{"compound": "strontium lanthanum selenide (SrLa4Se5)", "space_group": "I4/mmm", "system": "(100) face, 8.5 Å film", "method": "PBEsol", "calculated band gap [eV]": 0.00}
{"compound": "intermetallic Fe3Ni", "space_group": "R-3m", "system": "(0001) face, 4.0 Å film", "method": "HISS", "calculated band gap [eV]": 0.00}
{"compound": "intermetallic Rh5In6", "space_group": "Immm", "method": "r2SCAN", "calculated band gap [eV]": 0.00}
{"compound": "UO2Cl2", "space_group": "R-3m", "method": "HISS+SOC", "calculated band gap [eV]": 4.68}
{"compound": "Sr2SI2", "space_group": "C2/m", "method": "vdW-DF-cx", "calculated band gap [eV]": 3.08}
{"compound": "Mg5La2Y", "space_group": "I4/mmm", "system": "(110) surface, 12.9 Å film", "method": "HSE06", "calculated band gap [eV]": 0.00}
{"compound": "Bi2Sb2S3Te3", "space_group": "P2/m", "system": "2D slab, 2 layers", "method": "rVV10", "calculated band gap [eV]": 0.23}
{"compound": "nickel arsenide (Ni5As)", "space_group": "C2/m", "system": "(110) face, 12.2 Å film", "method": "r2SCAN+rVV10", "calculated band gap [eV]": 0.00}
{"compound": "intermetallic ScNi2Pt3", "space_group": "Cmmm", "method": "r2SCAN", "calculated band gap [eV]": 0.00}
{"compound": "magnesium lanthanum hafnium oxide (MgLa2HfO6)", "space_group": "R-3", "method": "PBEsol", "calculated band gap [eV]": 4.30}
{"compound": "intermetallic Mg3LaY2Ag3", "space_group": "Amm2", "method": "HSE12", "calculated band gap [eV]": 0.00}
{"compound": "terbium zirconium antimonide (TbZrSb)", "space_group": "I4/mmm", "method": "HSE06", "calculated band gap [eV]": 0.00}
{"compound": "Sr2Pd4As3", "space_group": "I-4m2", "system": "(100) surface, 8.5 Å film", "method": "HSE06", "calculated band gap [eV]": 0.00}
{"compound": "TiBa2S3Se", "space_group": "Immm", "system": "(010) face, 9.8 Å film", "method": "r2SCAN", "calculated band gap [eV]": 0.66}
{"compound": "intermetallic Cu6Zn", "space_group": "R-3", "system": "(10-11) face, 4.2 Å film", "method": "HSE06", "calculated band gap [eV]": 0.00}
{"compound": "calcium nitride (Ca3N2)", "space_group": "P-3m1", "system": "(10-11) face, 17.8 Å film", "observed": "bulk Ca3N2 (α, anti-bixbyite, Ia-3): band gap 1.55 eV", "method": "HSE06", "calculated band gap [eV]": 1.59}
{"compound": "Sn4SSe7", "space_group": "Cm", "system": "2D slab, 2 layers", "method": "LDA", "calculated band gap [eV]": 0.66}
{"compound": "gold germanide (Au12Ge)", "space_group": "Im-3", "system": "(001) face, 7.7 Å film", "method": "HISS", "calculated band gap [eV]": 0.00}
{"compound": "BiVO4", "space_group": "Pbcn", "method": "HSE06", "calculated band gap [eV]": 3.94}
{"compound": "intermetallic Ba2Sr6Au", "space_group": "Fm-3m", "system": "(111) face, 7.0 Å film", "method": "HSE06", "calculated band gap [eV]": 0.00}
{"compound": "intermetallic La2Ni2Ga", "space_group": "Cmmm", "method": "optB88-vdW", "calculated band gap [eV]": 0.00}
{"compound": "intermetallic LaIr2Al3", "space_group": "Cmcm", "system": "(110) face, 18.5 Å film", "method": "HSE06", "calculated band gap [eV]": 0.00}
{"compound": "intermetallic TiIr2", "space_group": "Cmmm", "system": "(010) face, 17.7 Å film", "method": "r2SCAN", "calculated band gap [eV]": 0.00}
{"compound": "SrCs2Se2O8", "space_group": "R-3m", "method": "AM05", "calculated band gap [eV]": 4.04}